YAlO3 in R32, neutral Al vacancy, 40-atom cell, from the pure elements by DFT-PBE → E_form 8.9 eV
Pt₃TeSe₅ in Cm, neutral missing selenium atom (site 5 of 5), 27 atoms per supercell, pure elements as reference by optB88-vdW (remark: doubtful: it includes the strain energy of another functional's geometry) → E_form 2.0 eV
CaZnBiF in P4/nmm, neutral H interstitial, 32-atom cell, from the pure elements by DFT-PBEsol → E_form 0.6 eV
R8 Ge in R-3, neutral vacancy (site 1 of 2), 32 atoms per supercell, pure elements as reference by GFN1-xTB (tight binding) → E_form 0.3 eV
InGaPAs in Pmm2, neutral arsenic on the phosphorus site, 32 atoms per supercell, pure elements as reference by DFT-PBEsol → E_form 0.1 eV
Ga₄P₃N in P-43m, neutral fluorine interstitial defect, 32 atoms per supercell, pure elements as reference by WC (remark: doubtful: it includes the strain energy of another functional's geometry) → E_form -1.6 eV
Hg₂ZnSeTe₂ in Imm2, neutral selenium on the mercury site (next to 4 Te), 30 atoms per supercell, pure elements as reference by DFT-PBEsol → E_form 1.5 eV
LaYAl₂O₆ in R32, neutral aluminum on the lanthanum site, 40 atoms per supercell, pure elements as reference by AM05 (remark: doubtful: it includes the strain energy of another functional's geometry) → E_form 4.5 eV
PdAu₃ in I4/mmm, neutral missing palladium atom, Au-rich environment, 32 atoms per supercell by DFT-PBEsol → E_form 0.6 eV
MgCdZn₂S₄ in P3m1, neutral missing zinc atom (site 1 of 2), 32 atoms per supercell, pure elements as reference by PET-OMat-S+D3(BJ) (machine-learned potential) → E_form 4.0 eV
Cd2SSe in P3m1, neutral Se-on-S antisite (site 2 of 2), 32-atom cell, from the pure elements by DFT-r2SCAN → E_form 0.1 eV
AgAl₆ in C2/m, neutral silver on the aluminum site (next to 2 Ag and 10 Al), Al-rich environment, 28 atoms per supercell by DFT-PBEsol → E_form -0.1 eV